Simulation summary

Within linear response in r2SCAN, BeCu [R-3m] (spin-orbit: if heavy) is found to have an electron-phonon coupling λ in r2SCAN, with any correction for spin-orbit coupling of 0.40.

Within linear response in r2SCAN, La2O2Zn [I4/mmm] is found to have an electron-phonon coupling λ in r2SCAN, with any correction for spin-orbit coupling of 0.74.

Within linear response in r2SCAN, Al4B6Ga [R-3m] (spin-orbit: if heavy) is found to have an electron-phonon coupling λ in r2SCAN, with any correction for spin-orbit coupling of 0.73.

Within linear response in r2SCAN, Pd3S [Cmcm] is found to have an electron-phonon coupling λ in r2SCAN, with any correction for spin-orbit coupling of 0.20.

BaCuK [P-3m1] (spin-orbit: if heavy) was studied in linear response in r2SCAN, where its electron-phonon coupling λ in r2SCAN, with any correction for spin-orbit coupling equals 0.21.

Li2Nb3O6 [P63/mcm] (spin-orbit: if heavy) was studied in linear response in r2SCAN, where its electron-phonon coupling λ in r2SCAN, with any correction for spin-orbit coupling equals 0.76.

Within linear response in r2SCAN, CoNi4Si8Zn2 [I4/mmm] (spin-orbit: if heavy) is found to have an electron-phonon coupling λ in r2SCAN, with any correction for spin-orbit coupling of 0.40.

Within linear response in r2SCAN, Cd4InO5 [I4/m] (spin-orbit: if heavy) is found to have an electron-phonon coupling λ in r2SCAN, with any correction for spin-orbit coupling of 0.27.

Within linear response in r2SCAN, H3LiNi [Pm-3m] (spin-orbit: if heavy) is found to have an electron-phonon coupling λ in r2SCAN, with any correction for spin-orbit coupling of 0.27.

Within linear response in r2SCAN, TiNb4BeZn2 [I4/mcm] (spin-orbit: if heavy) is found to have an electron-phonon coupling λ in r2SCAN, with any correction for spin-orbit coupling of 0.68.

Within linear response in r2SCAN, GaHNbTi2 [P4/mmm] (spin-orbit: if heavy) is found to have an electron-phonon coupling λ in r2SCAN, with any correction for spin-orbit coupling of 1.29.

Within linear response in r2SCAN, Cs3Ag [P63/mcm] (spin-orbit: if heavy) is found to have an electron-phonon coupling λ in r2SCAN, with any correction for spin-orbit coupling of 0.26.